## MgV4Co5 (space group P4/mmm, No. 123)
SevenNet-0 (machine-learned potential) results
lowest zone-centre optic mode frequency (negative when imaginary): 53.18 cm^-1

## TlAs2 (space group P6/mmm, No. 191)
MACE-MPA-0 (machine-learned potential) results
lowest zone-centre optic mode frequency (negative when imaginary): -83.07 cm^-1

## Ba7Y3S2 (space group Cmmm, No. 65)
MACE-MPA-0 (machine-learned potential) results
lowest zone-centre optic mode frequency (negative when imaginary): 10.08 cm^-1

## Hg7Se5Te2 (space group R3m, No. 160)
Stillinger-Weber (force field) results
lowest zone-centre optic mode frequency (negative when imaginary): 17.51 cm^-1